Sc3HfAl2C2 (P3m1)
functional: GGA-PBEsol
min. optical phonon freq. at Γ (imag. as negative): 59.93 cm^-1